Calculated properties

According to PBEsol, Zr3NiGe2Si2 (space group Pmm2) (at 5 GPa) has a near-Fermi-level density of states (DOS, window half-width ≈ 0.2 eV) of 0.384 states/eV per atom.

According to PBEsol, Zr2IrNi (space group Amm2) (with the lattice vectors of Zr2CoNi) has a near-Fermi-level density of states (DOS, window half-width ≈ 0.2 eV) of 0.707 states/eV per atom and an average electron speed at the Fermi level of 3.624 10⁵ m/s.

According to HSE03, ZrPtSi3 (space group P2/m) has a near-Fermi-level density of states (DOS, window half-width ≈ 0.2 eV) of 0.223 states/eV per atom.

According to r²SCAN, Hf6Al2PN (space group C2/m) has a near-Fermi-level density of states (DOS, window half-width ≈ 0.2 eV) of 0.469 states/eV per atom.

At the PBEsol+SOC level, HfFePd6 (space group P4/mmm) shows a near-Fermi-level density of states (DOS, window half-width ≈ 0.2 eV) of 0.533 states/eV per atom, a largest atomic spin magnetic moment of 3.350 Bohr magnetons and a highest atom-resolved orbital moment mL in absolute value of 0.080 Bohr magnetons.

According to v2-sregTM, Ti2W3Ni (space group C2) has a near-Fermi-level density of states (DOS, window half-width ≈ 0.2 eV) of 0.895 states/eV per atom.

At the HSE12s level, Pd6Cu2Zn (space group Fmmm) shows a near-Fermi-level density of states (DOS, window half-width ≈ 0.2 eV) of 0.361 states/eV per atom.

According to PBEsol, HfTa4N4 (space group I4/m) has a near-Fermi-level density of states (DOS, window half-width ≈ 0.2 eV) of 0.423 states/eV per atom.